Compound & Symmetry & Case & Method & Result \\
\hline
AgRu3 & Pm-3m & - & PBE+D3(BJ) & Debye temperature derived from elastic moduli 432.9 K \\
AlB$_{2}$N$_{3}$ & P6$_{3}$/mmc & at 1.5 GPa & PBE0@PBE & computed band gap 4.36 eV \\
SrTi$_{3}$O$_{6}$ & P4/mmm & - & DFT-PBEsol & magnetization M 0.19 μB per atom \\
Al$_{3}$As$_{2}$P & P3m1 & - & DFT-PBE & average electron effective mass 0.32 m0 \\
Pd$_{3}$Cd$_{3}$Sb$_{2}$ & Pm & - & DFT (LDA) & computed band gap 0.00 eV \\
Sc$_{2}$AlN$_{3}$ & P$\bar{3}$m1 & uniaxial strain ∥ [0001]: +1.6%, transverse dimensions constant & CHGNet 0.3.0+D3(BJ) (machine-learned potential) & elastic strain energy 2.956 meV atom⁻¹; σ$_{uniaxial}$ (tensile > 0) 5.740 GPa \\
MgS$_{2}$ & R$\bar{3}$m & - & DFT-PBE & computed band gap 0.92 eV \\
NaAuSe & Cmme & - & SevenNet-l3i5 (machine-learned potential) & wavenumber of the lowest-lying optical phonon at the Brillouin zone centre (negative if imaginary) -81.86 1/cm \\